Calculated properties

r2SCAN+rVV10 gives a film of orthorhombic AlGaN2(100) [wurtzite (11-20)] on tetragonal CaMoO4(001) an interfacial work of separation of 2.27 J m⁻², a shortest interatomic distance across the interface of 1.83 angstrom and an interfacial dipole energy of 0.132 eV.
r2SCAN+rVV10 gives a film of cubic ZrC(100) on fcc Cu(111), lattice match 2 an interfacial work of separation of 2.36 J m⁻², a shortest interatomic distance across the interface of 2.06 angstrom and a ΔΦ (film relative to the substrate) of -0.889 eV.
r2SCAN+rVV10 predicts that a film of cubic CaSe(100) on cubic KBr(100) has an interfacial work of separation of 0.237 J m⁻², a shortest interatomic distance across the interface of 3.23 angstrom and an interfacial dipole energy of 0.358 eV.
r2SCAN+rVV10 with HSE06 band edges predicts that a hexagonal MgTe(10-10)/monoclinic Nb2O5(111) junction has a VBO (film relative to the substrate) of 3.05 eV and a CBO (film relative to the substrate) of 2.06 eV.
r2SCAN+rVV10 predicts that a film of hexagonal InGaO3(0001) on cubic BAs(111)B has an interfacial work of separation of 2.54 J m⁻², a shortest interatomic distance across the interface of 1.34 angstrom and an interfacial dipole energy of -1.30 eV.
r2SCAN+rVV10 gives a film of face-centered cubic Ag(110) on skutterudite IrSb3(110) a shortest interatomic distance across the interface of 2.63 angstrom.
DFT-r2SCAN gives the AuPt/a-HfO2 interface (remark: a learned potential made the glass) a Φm of the separated electrode of 5.29 eV and an unrelaxed work of separation of 1.14 J m⁻².
r2SCAN+rVV10 gives a film of tetragonal HfH2(101) on trigonal HfTe2(0001) an interfacial work of separation of 0.717 J m⁻², a shortest interatomic distance across the interface of 2.68 angstrom and a ΔΦ (film relative to the substrate) of -1.02 eV.
r2SCAN+rVV10 gives a film of L12 HfIr3(111) on rhombohedral KLaTe2(01-12), lattice match 2 a shortest interatomic distance across the interface of 2.66 angstrom and an interfacial dipole energy of -0.258 eV.
r2SCAN+rVV10 with HSE06 band edges predicts that a rock-salt PaAs(100)/hexagonal CuAlO2(10-10) stack (remark: this method failed a lab check: a barrier's change between two metals on one substrate) has an n-type Schottky barrier of 1.16 eV and a p-type Schottky barrier of 2.34 eV.
r2SCAN+rVV10 with HSE06 band edges gives the Ir(111)/TiO2-terminated SrTiO3(001) interface an n-type Schottky barrier of 0.516 eV.
HSE06 + SOC gives the InxAl1−xN (x = 0.1875)–AlxGa1−xN (x = 0.375) heterointerface (substrate: In0.1875Al0.8125N(0001)) a calculated Eg(second layer) of 3.87 eV.